Calculated properties

Calculations on Ca5Sb3Br in P63/mcm with r2SCAN+rVV10 yield a mean Bader charge (Ca) of 1.40 e, a mean Bader charge (Sb) of -2.03 e and a mean Bader charge (Br) of -0.91 e. With DFT (r2SCAN), we obtain for copper gallium tungsten oxide (CuGaW2O8) in C2/c, No. 15 a mean Bader charge (Cu) of 1.02 e, a mean Bader charge (Ga) of 2.08 e, a mean Bader charge (W) of 3.06 e and a mean Bader charge (O) of -1.15 e. With r2SCAN+rVV10, we obtain for CsAgSe in Cmcm a mean Bader charge (Cs) of 0.79 e, a mean Bader charge (Ag) of 0.10 e and a mean Bader charge (Se) of -0.89 e. Calculations on Li2Ca4Si4O13 in P-1, No. 2 with DFT (r2SCAN) yield a mean Bader charge (Li) of 0.90 e, a mean Bader charge (Ca) of 1.62 e, a mean Bader charge (Si) of 3.31 e and a mean Bader charge (O) of -1.66 e.